When a Co substitutional on Ga in GaN (charge 0, spin 2, about Cs symmetry, nucleus: N with 1 Co at 1.94 Å and 3 Ga at 1.94 to 1.96 Å, 1.94 Å from the atom with the most spin) is calculated with r²SCAN on HSE06 geometries (remark: in a test radical the isotropic part was over 25% off the all-electron value), the a_iso(¹⁴N) is 8.17 MHz and the dipolar hyperfine coupling T of ¹⁴N (A∥ = A_iso + 2T) is 1.62 MHz.
We ran HISS on a vacancy on the O sublattice in alpha-quartz O2Si (spin magnetic moments of 0 and 1 μB in charge states 0 and -1, respectively) (remark: the same atoms are lower as another defect; such values missed their lab check) and found that its vertical excitation energy from the defect level to the CBM, initial charge state -1 is 2.34 eV and its vertical luminescence energy for valence-band hole capture, initial defect charge -1 is 6.64 eV.
We ran LAK on r²SCAN geometries on an O atom (bonded to 1 In, 1 Ga and 1 Zn; 3.90 Å from the defect) at an O vacancy (charge 0; the missing O was bonded to 1 In and 2 Zn; nearest metals Zn at 1.7 Å, Zn at 1.7 Å, In at 2.5 Å, Ga at 3.6 Å and Zn at 3.6 Å) in a-InGaZnO4 (cooling rate 270 K/ps) (remark: such values missed their lab check; a learned potential made the glass) and found that its NQCC C_Q for ¹⁷O is 3.02 MHz.
We ran ωB97M-V//r²SCAN+rVV10 on HfCl4 adsorbed on Si(100)-(2×1), with one NH2 and one H on each dimer, and every NH2 on the same side of the row (coverage 0.85 per nm², intact) (remark: not checked against measurements) and found that its adsorption energy, negative when adsorption is favourable is -2.06 eV.
When Pt in place of one Si atom 2.7 Å below the Si-terminated hexagonal MoSi2(10-11) surface is calculated with r²SCAN+rVV10 on rescaled rev-vdW-DF2 geometries (remark: the same calculation in rev-vdW-DF2 missed its lab check on pure metals), the substitutional energy of Pt at the Si site (μ_Pt and μ_Si from the pure solids) is 0.99 eV and the energy of segregation from the corresponding site 4.5 Å deep to this site (negative if favorable) is -0.44 eV.
When the etch step (*N)2(*NH)Si(OH) + HCOOH(g) → (*N)(*NH)Si(OCHO)(OH) + *NH (HCOOH breaking the Si-N back bond (to *N)) on β-Si3N4(0001) with 6.0 NH2 and 6.0 NH per nm² (1.50 nm² cell) is calculated with HSE06-D3(BJ)//r²SCAN+rVV10 with a ωB97M-V cluster correction (remark: not checked against measurements), the energy of adsorption before reaction (negative = favourable) is -0.69 eV and the ΔE_rxn from isolated reactants to product is 1.06 eV.
We ran DFT-r2SCAN on an O atom (bonded to 2 Ga and 1 Zn; 2.91 Å from the defect) at an O vacancy holding one H (charge -1; as H on metal; the missing O was bonded to 2 Ga and 2 Zn; nearest metals Ga at 1.4 Å, Ga at 1.7 Å, Ga at 2.1 Å, Ga at 3.0 Å and Ga at 3.6 Å) in Ga-Zn-O in the amorphous phase (Ga:Zn at. ratio 5:1) (remark: not checked against measurements; a learned potential made the glass; metals trap two of the electrons, and in HSE06 such forms are almost never as stable as charge +1; without the cell's charged background, about 0.2 eV higher per unit of positive charge; with the core hole its sign may differ) and found that its initial-state contribution to the O 1s binding energy shift from the average over O atoms in the defect-free film is 0.08 eV and its change in the atom's initial-state O 1s binding energy on introducing the defect is -0.10 eV.
We ran PBEsol on r²SCAN+rVV10 geometries on a T-phase (P42/nmc) HfO2 (001) film with 8 layers of metal ions and vacuum on both sides (2 oxygen per 25 Å² of each face exchanged for 2 fluorine apiece, indices for lattice parameters 3.6, 3.6 and 5.2 Å) (remark: not checked against measurements) and found that its polymorph energy of the bulk from which the slab was cut, measured from the monoclinic (P21/c) bulk is 134.8 meV per cation.
When the gas-phase dissociation AlMe(CF3) → AlMe + CF3 is calculated with CCSD(T)//ωB97X-D3(BJ) (remark: not checked against measurements), the bond dissociation energy at 0 K is 1.83 eV.
We ran r²SCAN+rVV10 on wurtzite-structure AlN containing 8.33 at.% magnesium and 8.33 at.% silicon relative to total cations ((0001) epitaxial film, +1% biaxial strain, alloy modeled by one Al40Mg4Si4N48 SQS) (remark: this method missed its lab check) and found that its thickness-extensional coupling factor squared, k_t² is 9.2 %.
We ran RPBE ΔSCF on r²SCAN+rVV10 geometries on an O atom (in C8H8O2Ru; bonded to C, and to Ru of the surface; one of 2 alike) of reacted tricarbonyl(1,3-cyclohexadiene)ruthenium (split into C8H8O2Ru (on Ru) and CO (on Ru)) on bare (0001)-oriented ruthenium surface (surface concentration Γ = 0.99 nm⁻²) (remark: not checked against measurements; other products may be lower) and found that its core-level O 1s binding-energy shift (relative to O bonded to C in gaseous Ru(chd)(CO)3, after adding the adsorbate-free surface's work function) is -3.41 eV.
When one impact of a neutral 4 eV Xe atom on clean (111)-oriented platinum surface (impact at 45° to the surface normal on a slab at 0 K, incoming line at perpendicular distances of 0.94 and 1.90 Å from two uppermost Pt atoms, depth positive below the highest host atom and negative above) is calculated with r²SCAN molecular dynamics (remark: the total energy wasn't well conserved; one trajectory, not a mean), the E_kin of the slab at 137.1 fs is 0.33 eV, the E_kin of the slab at 173.1 fs is 0.52 eV, the E_kin of the slab at 245.1 fs is 0.42 eV, the E_kin of the slab at 311.1 fs is 0.51 eV, the E_kin of the slab at 347.1 fs is 0.66 eV and the E_kin of the slab at 419.1 fs is 0.59 eV.
We ran optB88-vdW//rev-vdW-DF2 on the surface step CH2C(CH)N* + O* → CHC(CH)N* + OH* on the (111) face of molybdenum (remark: the same calculation in rev-vdW-DF2 missed its lab check) and found that its reaction barrier referenced to the separately adsorbed reactants is 1.59 eV.
When the reaction IrCp(CO)2* + H* → Ir(CO)2* + CpH* on Ir(111) is calculated with RPBE//rev-vdW-DF2 (remark: this method puts whole depositions too far uphill), the reaction energy with each species adsorbed separately is -0.19 eV.
When CF3COOH on the mono-H-terminated diamond(100)-(2×1) surface, one H per dimer atom (undissociated, 0.99 molecules/nm²) is calculated with ωB97M-V//r²SCAN+rVV10 (remark: not checked against measurements), the adsorption energy, negative when adsorption is favourable is -0.38 eV.
We ran transition-state theory on rev-vdW-DF2//r²SCAN+rVV10 on the reaction [C2H5O]* + Ru(PhEt)(Et-chd) → [C2H5O]Ru(PhEt)* + Et-chd (Ru(PhEt)(Et-chd) = (1-ethyl-1,4-cyclohexadiene)(ethylbenzene)ruthenium) at a full inhibitor layer of ethanol (bound by EtOH → C2H5O* + ½ H2; 6.7 per nm²) on bare TiN(100) (1.78 nm² cell, gas at 10 Pa) (remark: not checked against measurements; from a constrained structure, not a true saddle; its electronic state is in doubt; the final products' energy is unknown; with estimated vibrations) and found that its log10 of the net rate per site in s⁻¹ at 150 °C, for this reaction in the absence of competing ones is -68.6, its log10 of the net rate per site in s⁻¹ at 250 °C, for this reaction in the absence of competing ones is -55.8 and its log10 of the net rate per site in s⁻¹ at 350 °C, for this reaction in the absence of competing ones is -47.0.
We ran r²SCAN ΔSCF on an In atom (neighbours O at 2.11, 2.21, 2.22, 2.23, 2.45 and 2.51 Å; H at 1.92 Å; nearest metal In at 3.33 Å; 1.92 Å from the defect) at an O vacancy holding one H (charge -1; as H on metal; the missing O was bonded to 3 In; nearest metals In at 1.8 Å, In at 1.9 Å, In at 2.2 Å, In at 3.5 Å and In at 3.5 Å) in amorphous In2O3 (remark: not checked against measurements; a learned potential made the glass; it may ionize in a larger cell; metals trap two of the electrons, and in HSE06 such forms are almost never as stable as charge +1; without the cell's charged background, about 0.2 eV higher per unit of positive charge) and found that its E_B(In 3d) − ⟨E_B(In 3d, defect-free film)⟩ is -0.03 eV.
When an isolated N⁰–Cu⁰ atom pair (for the lowest-energy unrestricted determinant found) is calculated with scalar-relativistic r²SCAN, the mean-square total spin ⟨S²⟩ at a distance of 0.125 Å is 0.00, the mean-square total spin ⟨S²⟩ at a distance of 0.15 Å is 0.00, the mean-square total spin ⟨S²⟩ at a distance of 0.2 Å is 0.00, the mean-square total spin ⟨S²⟩ at a distance of 0.25 Å is 0.00, the mean-square total spin ⟨S²⟩ at a distance of 0.3 Å is 0.00 and the mean-square total spin ⟨S²⟩ at a distance of 0.35 Å is 0.00.
We ran DFT-r2SCAN on wurtzite Al0.75Sc0.25N with B on 12.5% of the cation sites (stress-free, one quasi-random Al30Sc12B6N48 cell, uniform polarization reversal through the layered hexagonal structure) (remark: not checked against measurements) and found that its ferroelectric switching barrier is 187.3 meV per formula unit and its energy of the polarization-reversed state with respect to the starting state, for a fixed dopant arrangement is 17.3 meV per formula unit.
We ran RPBE on r²SCAN+rVV10 geometries on one Ni atom on free-standing monolayer 1T-SnS2 with two S vacancies, one in each face and as close as they can be (remark: the same calculation in r2SCAN+rVV10 missed its lab check) and found that its binding energy at the global-minimum site with respect to the free atom, positive if bound is 4.09 eV, its energy at the top of the pass-through barrier, relative to the atom far from the sheet is -2.61 eV, its ΔE_min (ref. adatom on pristine sheet) is -0.29 eV and its transition-state energy for passing through the sheet, relative to an adatom on the pristine sheet is 1.19 eV.
When the reaction Hf(NMe2)4 → C8H23HfN4* + H* (by C-H scission; Hf(NMe2)4 = tetrakis(dimethylamido)hafnium) at a full inhibitor layer of 1,3-diisopropylimidazol-2-ylidene (bound by IiPr → C9H15N2* + ½ H2; 1.3 per nm²) on bare W(110) (1.48 nm² cell, gas at 10 Pa) is calculated with transition-state theory on optB88-vdW//r²SCAN+rVV10 (remark: not checked against measurements; with estimated vibrations), the E_a(from adsorbed state, 250 °C) in the Arrhenius rate law is 0.53 eV, the lg(k/s⁻¹) for the reaction starting from the adsorbed state, 250 °C is 3.4, the log10 of the back-reaction rate constant in s⁻¹ at 250 °C is 3.0 and the lg of the reactive collision probability at the surface at 250 °C is -4.8.
We ran PBE0-D3(BJ) on the gas-phase reaction AlMe2(OtBu) → AlMe(OtBu) + Me (remark: not checked against measurements) and found that its enthalpy of bond dissociation at 298 K is 331.4 kJ mol⁻¹ and its ΔS(298 K, 1 bar) for the reaction is 155 J/(mol K).
We ran B3LYP-D4/C-PCM on the first intermediate in the aqueous cleavage of the Si-O bond of Si(OH)3-OGe(OH)3 (a cluster model of SiGe's oxide) by HF (3 further explicit waters, etchant at 1 mol/L, associative path; at this point: adduct) and found that its d(Si–O) for the bond to the leaving group is 1.775 Å, its length of the new Si-F bond is 1.718 Å and its ∠(new ligand–central atom–leaving group) is 179 deg.
We ran r²SCAN on r²SCAN+rVV10 geometries on the reaction Si-H + H2S → Si-SH + H2 of one molecule with one Si-H bond in non-crystalline SiCN hydrogenated to 39 at.% H (cell formula Si36N22C28H54) (at one 1.5 Å Si–H bond selected for a low transition-state energy, attacked Si coordinated by 2 H, 1 N and 1 C, leaving H by 1 Si) (remark: not checked against measurements; the glass is a bond-switching model) and found that its insertion energy of the intact molecule from the gas phase to a site beside the bond in the empty glass is -0.17 eV.